Calculated properties

We ran r2SCAN with HSE06 band edges on a vacant H site in NaLiB$_2$N$_2$H$_{10}$ (space group P$\bar{1}$, #2) (site 2i at 0.47 0.59 0.62, in equilibrium with the phases into which the crystal would decompose) (remark: further charges may be stable) and found that its formation energy with Fermi level in mid gap is 1.00 eV.
We ran r2SCAN with HSE06 band edges on Al on the C site in 21R-carborundum (site 3a at 0 0 0.27, in the growth that favours it most) (remark: further charges may be stable) and found that its formation energy with Fermi level in mid gap is 7.20 eV.
When Be on the B site in silver(I) orthoborate (Ag$_3$BO$_3$) (space group R$\bar{3}$c, #167) (in equilibrium with the phases into which the crystal would decompose) is calculated with r2SCAN with HSE06 band edges (remark: further charges may be stable), the formation energy with Fermi level in mid gap is 1.13 eV.
When the S self-interstitial in Ag$_3$TaS$_4$ (space group P$\bar{4}$3m, #215) (in the growth that favours it most) is calculated with r2SCAN+rVV10 with HSE06 band edges, the formation energy with Fermi level in mid gap is 1.42 eV.
We ran r2SCAN+rVV10 with HSE06 band edges on Te on Zn's site in Zn2TeSe (space group Cm) (site 2a at 0.24 0 0.75, in the growth that favours it most) and found that its formation energy with Fermi level in mid gap is 2.21 eV.
When a vacant Cd site in ordered Mg$_{0.5}$Cd$_{0.5}$Te (space group Cm, #8) (site 2a at 0.75 0 0.25, in the growth that favours it most) is calculated with r2SCAN+rVV10 with HSE06 band edges, the formation energy with Fermi level in mid gap is 1.37 eV.
When an Ag antisite on the Mg site in AgMg$_2$AlTe$_4$ (space group I$\bar{4}$2m, #121) (in the growth that favours it most) is calculated with r2SCAN+rVV10 with HSE06 band edges (remark: further charges may be stable), the formation energy with Fermi level in mid gap is 0.05 eV.
When Cl on the S site in AgCu$_2$PS$_4$ (space group I$\bar{4}$2m, #121) (in the growth that favours it most) is calculated with r2SCAN with HSE06 band edges, the formation energy with Fermi level in mid gap is 1.36 eV.
We ran r2SCAN with HSE06 band edges on the S self-interstitial in ordered ZnSe$_{0.75}$S$_{0.25}$ (space group R3m, #160) (in the growth that favours it most) and found that its formation energy with Fermi level in mid gap is 2.12 eV.
When a vacant Cl site in La(CN$_2$)Cl (space group P2$_1$/m, #11) (in equilibrium with the phases into which the crystal would decompose) is calculated with r2SCAN with HSE06 band edges, the formation energy with Fermi level in mid gap is 0.30 eV.
We ran r2SCAN+rVV10 with HSE06 band edges on the Te self-interstitial in ScSb$_3$Te$_6$ (space group R$\bar{3}$m, #166) (in the growth that favours it most) (remark: further charges may be stable) and found that its formation energy with Fermi level in mid gap is 1.81 eV.
We ran r2SCAN with HSE06 band edges on Ti vacancy in TiO2(B) (space group C2/m) (site 4i at 0.19 0 0.78, in the growth that favours it most) and found that its formation energy with Fermi level in mid gap is 5.12 eV.
We ran r2SCAN with HSE06 band edges on Sb on the Ge site in α-trigermanium tetranitride (site 6c at 0.08 0.51 0, in equilibrium with the phases into which the crystal would decompose) and found that its formation energy with Fermi level in mid gap is 2.33 eV.
We ran r2SCAN+rVV10 with HSE06 band edges on O on As's site in K2LiInAs2 (space group Cmce) (site 8f at 0 0.1 0.23, in the growth that favours it most) (remark: further charges may be stable) and found that its formation energy with Fermi level in mid gap is 1.65 eV.
When N on the O site in strontium yttrate (SrY$_2$O$_4$) (space group Cmcm, #63) (site 4a at 0 0 0, in the growth that favours it most) is calculated with r2SCAN with HSE06 band edges, the formation energy with Fermi level in mid gap is 1.49 eV.
When Li on the Sr site in Sr$_2$ZnSbP (space group P2$_1$/m, #11) (site 2e at 0.19 0.25 0.4, in the growth that favours it most) is calculated with r2SCAN+rVV10 with HSE06 band edges, the formation energy with Fermi level in mid gap is 1.11 eV.
When Mg on Li's site in Li2GeO3 (space group Cmc21) (in the growth that favours it most) is calculated with r2SCAN with HSE06 band edges, the formation energy with Fermi level in mid gap is -0.33 eV.
When Mg vacancy in La2MgNiO6 (space group R-3) (in the growth that favours it most) is calculated with r2SCAN with HSE06 band edges, the formation energy with Fermi level in mid gap is 2.09 eV.
When Cl on the S site in PdGeS$_3$ (space group C2/m, #12) (site 4i at 0.13 0 0.97, in the growth that favours it most) is calculated with r2SCAN+rVV10 with HSE06 band edges, the formation energy with Fermi level in mid gap is 0.98 eV.
We ran r2SCAN+rVV10 with HSE06 band edges on C on the As site in wurtzite indium monoarsenide (space group P6$_3$mc, #186) (in the growth that favours it most) and found that its formation energy with Fermi level in mid gap is 2.62 eV.
When interstitial O in Zn4B6O13 (space group I-43m) (in the growth that favours it most) is calculated with r2SCAN with HSE06 band edges, the formation energy with Fermi level in mid gap is 3.03 eV.
We ran r2SCAN with HSE06 band edges on Sm on In's site in In2(CN2)3 (space group R-3c) (in equilibrium with the phases into which the crystal would decompose) and found that its formation energy with Fermi level in mid gap is 0.52 eV.
We ran r2SCAN with HSE06 band edges on Cl on the Se site in BaB$_2$Se$_6$ (space group Cmce, #64) (site 16g at 0.21 0.19 0.59, in the growth that favours it most) and found that its formation energy with Fermi level in mid gap is 1.45 eV.
We ran r2SCAN with HSE06 band edges on H at an interstitial site in cadmium orthoarsenate (Cd$_3$(AsO$_4$)$_2$) (space group P2$_1$/c, #14) (in the growth that favours it most) and found that its formation energy with Fermi level in mid gap is -0.51 eV.